{"compound": "amorphous InGaO_x (In/Ga = 3/1)", "system": "O atom (bonded to 4 In; 3.55 Å from the defect) at interstitial H (charge +1; as a hydroxyl; nearest metals Ga at 2.4 Å, In at 2.5 Å, Ga at 2.5 Å, In at 2.6 Å and In at 3.3 Å)", "method": "r²SCAN", "remark": "not checked against measurements; a learned potential made the glass; without the cell's charged background, about 0.2 eV higher per unit of positive charge; with the core hole its sign may differ", "initial-state chemical shift of the O 1s binding energy from its mean in the defect-free film [eV]": -0.61, "initial-state oxygen 1s core-electron binding energy minus that of the same atom without the defect [eV]": 0.05}
{"compound": "single Au atom on unsupported 1H-phase WSe2 monolayer with a W vacancy and three of the Se atoms bonded to it also missing, cut from the upper face", "system": "at the first-order saddle point of the penetration path", "method": "r2SCAN+rVV10", "height relative to the layer mid-plane (negative below) [Å]": -1.48, "q_Bader(Au) [e]": -0.30, "Au magnetic moment (Hirshfeld) [Bohr magnetons]": 0.03, "total magnetic moment [Bohr magnetons]": 1, "nearest-neighbour Au–Se distance [Å]": 2.63, "nearest-neighbour Au–W distance [Å]": 2.68}
{"compound": "Co at the Σ27 (115)[1-10] symmetric tilt grain boundary in fcc Cu", "system": "substitutional at Cu site, 1.0 solute atoms/nm²", "method": "PBEsol + Landauer transport", "remark": "the same calculation in r2SCAN missed its lab check on pure metals' clean boundaries; may depend on the cell's size; the solute hardly binds there; the solute's site lies off the boundary plane; what a magnetic solute adds depends strongly on the functional; may not be converged; the boundary changed form in its last relaxation", "change in specific resistance relative to the clean grain boundary [fΩ m²]": 0.091, "area-specific resistance [fΩ m²]": 0.212, "mean electron reflection probability [%]": 19.4, "area-normalised Landauer conductance, G/A [×10¹⁵ S/m²]": 0.9131}
{"compound": "hydroxylated rutile SnO2(110) at terminal and bridging OH coverages of 4.7 and 4.7 per nm²", "system": "reaction O-H* + SnCl4 → O-SnCl3* + HCl (first ligand exchange), in-plane supercell area 1.29 nm²", "method": "RPBE//r2SCAN+rVV10", "remark": "not checked against measurements; sensitive to the slab's thickness", "adsorption energy before reaction (negative if bound) [eV]": 0.53, "energy of the separated products relative to the separated reactants [eV]": 0.93, "energy change from the separated reactants to the separated products, at the energetically preferred site found [eV]": 0.81, "energy change from separated reactants to products still adsorbed on the surface [eV]": 0.94, "E_des (product) [eV]": -0.01}
{"compound": "Al(N(CH3)2)3 adsorbed on Al/Co-terminated CoAl(110)", "method": "rev-vdW-DF2", "closest Al(ads)–Co(surf) contact [Å]": 2.38, "shortest Al-Al bond length at the adsorbate/surface interface [Å]": 2.88, "closest N(ads)–Al(surf) contact [Å]": 2.06, "r_max(Al–N), adsorbate-internal bonds [Å]": 2.00, "r_max(C–N), adsorbate-internal bonds [Å]": 1.48}
{"compound": "hydroxylated wurtzite ZnO(0001) surface with 5.6 OH per nm² in bridge sites", "system": "Cl atom (bonded to Zn of the surface; accepting an H bond from O) of reacted SiCl4 (split into Cl3Si (on O) and Cl (on Zn)), 0.92 nm⁻² coverage", "method": "r2SCAN ΔSCF on r2SCAN+rVV10 geometries", "remark": "not checked against measurements; the slab has an unscreened polarization field; other products may be lower", "chemical shift ΔEb of the chlorine 2p3/2 binding energy relative to chlorine bonded to silicon in SiCl4 vapour [eV]": -5.44, "Cl 2p3/2 binding-energy shift excluding final-state relaxation, relative to Cl bound to Si in gaseous SiCl4 [eV]": -3.76, "final-state contribution to the Cl 2p3/2 core-level shift relative to Cl bonded to Si in gas-phase SiCl4 [eV]": -1.68}
{"compound": "V_O filled by one H in low-density amorphous InGaZnO4 (mass density 5.53 g/cm³)", "system": "H bound to a pair of Zn atoms at distances of 1.75 and 1.77 Å, q = 0, no O closer to H than the one at 2.56 Å", "method": "r²SCAN", "remark": "a learned potential made the glass", "net Bader charge of H [e]": -0.45}
{"compound": "zinc-blende ZnTe", "system": "Ge_{Zn} defect", "method": "DD-RSH-CAM", "free-to-bound emission linewidth at 300 K (electron capture in charge state +1) [eV]": 0.33}
{"compound": "Mo(110) with adsorbed MoO(CH3)Cl2", "method": "rev-vdW-DF2", "remark": "this method missed its lab check; a bond is so stretched that an adsorbate may be little more than its pieces; some starts fell apart, so it may be short-lived", "formation energy (reference states: Mo(s), CH4(g), HCl(g), H2O(g), H2(g)) [eV]": -3.82}
{"compound": "anatase TiO2 with 1 Y for Ti and 1 F for O in 8 formula units", "system": "lowest arrangement found, stress-free, space group Cm, the ideal anatase cell's axes a ≤ b, single domain at 0 K and fixed strain", "method": "r2SCAN+rVV10 with PBEsol's Born charges and ε∞", "remark": "this method missed its lab check; a very soft mode makes the permittivity uncertain along one axis; functionals disagree over twofold along one direction; functionals give different space groups; the cell is polar, so this may be a frozen ferroelectric's response", "avg. static dielectric constant κ": 110, "static dielectric constant ε0 in the a direction": 41.6, "total (electronic + ionic) dielectric constant along b": 265, "zero-frequency relative permittivity for E ∥ c": 23.5}
{"compound": "gas-phase dissociative ionization e⁻ + Cu(acac)(NCMe) → Cu(NCMe)⁺ + acac + 2 e⁻", "system": "NCMe: acetonitrile, acac: acetylacetonato", "method": "ωB97M-V//ωB97X-D3(BJ)", "remark": "not checked against measurements", "reaction threshold energy from thermochemistry at 0 K [eV]": 9.54}
{"compound": "cubic yttrium oxide", "space_group": "Ia-3, no. 206", "system": "Nb_{Y} defect, at the 8a Wyckoff position with 6 O nearest neighbours, average distance 2.28 Å", "method": "DD-RSH-CAM", "remark": "less sure for a partly filled d or f shell; the host's gap may be too wide", "(+2/+1) charge transition level above the VBM [eV]": 4.46, "(+2/+1) charge transition level below the CBM [eV]": 2.62, "(+1/0) charge transition level above the VBM [eV]": 5.43, "(+1/0) charge transition level below the CBM [eV]": 1.66, "(0/-1) charge transition level above the VBM [eV]": 6.05, "(0/-1) charge transition level below the CBM [eV]": 1.03}
{"compound": "cyclo[CH(SiI2)CHCHCHCH]* -> (Cp)* + SiI2* on Co/Si-terminated CoSi(100)", "method": "RPBE//rev-vdW-DF2", "remark": "not checked against measurements; a bond is so stretched that an adsorbate may be little more than its pieces", "reaction energy for separately adsorbed reactants and products [eV]": -0.16}
{"compound": "splitting of chemisorbed SiI3OCH(CH3)2 into adsorbed SiI2OCH(CH3)2 and an iodine adatom on Si-terminated C54-type TiSi2(111)", "method": "harmonic transition-state theory on optB88-vdW//rev-vdW-DF2", "remark": "the same calculation in rev-vdW-DF2 missed its lab check on barriers", "log10 of the forward rate coefficient in s⁻¹ at 200 °C": 10.1, "log10 of the forward rate coefficient in s⁻¹ at 300 °C": 10.5, "log10 of the forward rate coefficient in s⁻¹ at 400 °C": 10.8, "log10 of the backward rate constant in site⁻¹ s⁻¹ at 300 °C and unit coverages": 0.2, "log10 of the probability of reaction per surface impingement from the gas at 300 °C": -0.2}
{"compound": "reaction Al(CH3CH(CH2)CH3)3(g) + Ir(CH2CHCH2)3(g) → IrAl(s) + 7 CH3CCH(g) + 7 H2(g)", "method": "ωB97M(2) with measured sublimation enthalpies and rev-vdW-DF2's formation energy of the solid", "remark": "the same calculation in ωB97M-V missed its lab check", "change in enthalpy on reaction, ΔH, at 298 K [eV]": 12.71}
{"compound": "AuCu3", "space_group": "Pm-3m, no. 221", "system": "(001) antiphase boundary, one half-crystal displaced by 1/2[110] relative to the other", "method": "RPBE on r2SCAN geometries", "remark": "the same calculation in r2SCAN missed its lab check", "fault energy per unit area [mJ/m²]": 16.0}
{"compound": "H-terminated Si(001)-(2×1) apart from the reaction site, with one Ge atom in the nearest equivalent top-layer site not bonded to the reaction site", "system": "reaction Ge2H6(g) → GeH3* + GeH3* (dissociative adsorption) at the two atoms of one dimer (bare Si and bare Si), in-plane supercell area 2.36 nm²", "method": "r2SCAN+rVV10", "remark": "not checked against measurements", "adsorption energy before reaction (negative if bound) [eV]": -0.53, "product energy referenced to the separated reactants [eV]": -2.68}
{"compound": "wurtzite aluminum nitride", "space_group": "P63mc, no. 186", "system": "O_{N} defect, q = -1, O displaced from the lattice site, without electron-phonon scattering, isotropic average", "method": "PBEsol (partly with r2SCAN force constants) + T-matrix and Boltzmann transport", "remark": "the same calculation in r2SCAN missed its lab check on dopants that give free carriers; the defect's scattering is probably a little low", "critical defect density nc for a 10% loss of lattice thermal conductivity (LTC) at 300 K [cm^-3]": 3.2e+18, "critical defect density nc for a 50% loss of lattice thermal conductivity (LTC) at 300 K [cm^-3]": 4.8e+19}
{"compound": "zinc-blende AlAs", "space_group": "F-43m", "system": "B on Al's site, neutral", "method": "r²SCAN", "off-centre shift of boron relative to the lattice site [Å]": 0.00}
{"compound": "tungsten", "space_group": "Im-3m, no. 229", "system": "randomly distributed P_W substitutional defects, 12.0 defects per 100 lattice sites", "method": "r2SCAN on PBEsol geometries", "approximate W share of the projected DOS at the Fermi level [%]": 97, "approximate P share of the projected DOS at the Fermi level [%]": 3}
{"compound": "gaseous NClBr⁺", "system": "singlet, cation of: bromochloronitrogen", "method": "r2SCAN-D4//ωB97X-D3(BJ)", "ΔE_elec(triplet − singlet) [eV]": 0.29}
{"compound": "one Na atom on free-standing graphene with a divacancy", "method": "RPBE on r2SCAN+rVV10 geometries", "remark": "not checked against measurements", "through-plane migration barrier across the sheet from the landing site [eV]": 4.99}
{"compound": "fragmentation of the cyclic adsorbate CH(SiCl3)CHCHCHCH into Cp and SiCl3 adspecies on the nickel-terminated (100) facet of delta-Ni2Si in the b < a < c setting", "method": "harmonic transition-state theory on rev-vdW-DF2", "remark": "this method missed its lab check on barriers", "log10 of the forward rate coefficient in s⁻¹ at 200 °C": 1.8, "log10 of the forward rate coefficient in s⁻¹ at 300 °C": 3.9, "log10 of the forward rate coefficient in s⁻¹ at 400 °C": 5.4, "log10 of the backward rate constant in site⁻¹ s⁻¹ at 300 °C and unit coverages": -3.8, "log10 of the probability of reaction per surface impingement from the gas at 300 °C": 0.0}
{"compound": "scandium trialuminide", "space_group": "Pm-3m, no. 221", "system": "P_{Al} defect", "method": "RPBE + defect scattering theory", "remark": "not checked against measurements", "specific residual resistivity (dilute limit) [μΩ cm per at.%]": 10.3}